Simulation summary

WC run on LaYO₃ (P6̄m2, No. 187), La-site Sr, substitution level 1/6 (remark: doubtful: it includes the strain energy of another functional's geometry) finished: energy of substitution = 2.75 eV
LDA run on (101̄0)-oriented Pd₂NiAu surface (R3̄m, No. 166), 6.4 Å thick layer finished: D(E) averaged from about 0.2 eV below to about 0.2 eV above E_F = 1.514 states/eV per atom, DOS spin polarization near E_F = -64.62 %, largest local spin magnetic moment μ_spin = 0.917 μB